With rVV10, we obtain for BrCoTe in Pmmn a bulk modulus B$_{0}$ of 36 GPa. With r2SCAN+D3(BJ), we obtain for a neutral Cu interstitial in CdHg2S3 in C2 (24-atom cell) a max. displacement of host atoms of 0.550 Å. Calculations on Ag2GeS3 in P21/c with MACE-MPA-0 (machine-learned potential) yield a bulk modulus B$_{0}$ of 24 GPa. With PBEsol, we obtain for a neutral Ge-on-Sn antisite (next to 1 Ge, 2 Si and 1 Sn) in Sn5SiGe6 in P1 (24-atom cell) a density of states N(E) averaged over approximately E$_{F}$ ± 0.4 eV of 0.118 states/eV per atom.